Calculated properties

1. wolframite indium tantalate in P2/c, +0.5% uniaxial strain along [010]: r2SCAN+SOC E_strain 0.159 meV atom⁻¹, uniaxial tensile stress (negative in compression) 0.845 GPa
2. L12 Mn3Ge in Pm-3m: DFT-PBEsol magnetization M 1.25 μB/atom [experiment: Mn3Ge (D0_22, I4/mmm): saturation moment per atom 0.23 μB (298 K, composition Mn3.4Ge)]
3. SrCu₂Se₂ in I4/mmm: DFT-PBEsol (remark: without LO-TO splitting) highest optical phonon frequency at Γ 188 cm-1
4. BeZn₃STe₃ in R3m: PET-OMat-S (machine-learned potential) softest optical mode frequency at q = 0 (negative if unstable) 57.51 cm-1